First-principles data

According to rev-vdW-DF2, the reaction H2* → 2 H* on Ru(0001) precovered with 1.3 cymene per nm² (1.59 nm² cell, cymene: p-cymene) (remark: this method missed its lab check on clean surfaces' barriers; the clean surface's cell may differ in width; the top lies below the separated reactants or products) has a change in transition-state energy from the clean surface, with both energies relative to the gas of 0.03 eV.

According to RPBE//rev-vdW-DF2, dissociation of adsorbed N2 into 2 adsorbed N atoms on Mo(110) at a Si precoverage of 16.9 nm⁻² (1.12 nm² cell) (remark: the barrier may be too high, as the path starts above the reactants' lowest state; a lower path, on which other bonds change too, may exist; it binds differently on the clean surface) has a change in transition-state energy from the clean surface, with both energies relative to the gas of 2.28 eV.